Simulation summary

1. CoNiSi (Pnma): r2SCAN net magnetization 0.21 μB per atom
2. tetragonal AlBaO6SrTa (P4/nmm, tetragonal): r2SCAN enthalpy of formation -3.33 eV atom⁻¹
3. tetragonal LaNaO4Ti(001) surface (P4/nmm, tetragonal): r2SCAN VBM depth below vacuum 5.15 eV
4. rhombohedral As5In7Te3 (R3m, rhombohedral): r²SCAN+rVV10 G 23 GPa, Young's modulus of elasticity 60 GPa
5. orthorhombic CsHfLiSe3 (Cmcm, orthorhombic): r²SCAN+rVV10 enthalpy of formation -1.58 eV atom⁻¹
6. monoclinic Bi4Pd3(10-1) surface (C2/m, monoclinic): r2SCAN work function Φ 4.19 eV
7. triclinic Ga3Li2Mg6NaTe12 (P1, triclinic): r²SCAN+rVV10 mean atomic volume 31.7 Å³ per atom
8. orthorhombic Ge2Sr5Te2 (Cmce, orthorhombic): r²SCAN+rVV10 crystal density 4.74 g/cm³, formation energy ΔE_cp relative to the most competing phases -23 meV/atom, cohesive energy of the solid 3.85 eV atom⁻¹
9. monoclinic N2O3Si3(010) surface (Cc, monoclinic): r2SCAN γ_surf 2.21 J m⁻²
10. trigonal Al3LiSe14Y6 (P3, trigonal): r2SCAN net magnetization 0.00 μB per atom
11. rhombohedral Ag15Cd4O20 (R3c, rhombohedral): r2SCAN net magnetization 0.00 μB per atom
12. monoclinic Al2BaC2(10-2) surface (P21/m, monoclinic): r2SCAN γ_surf 1.07 J m⁻²